HSE06@PBE predicts that AlBNP [P-6m2] (-2% biaxial strain in the (0001) plane) has a calculated min. direct gap of 0.722 eV.
PBE predicts that ZrSi2O6 [C222] (+3% biaxial strain in the (001) plane) has a calculated min. direct gap of 5.165 eV.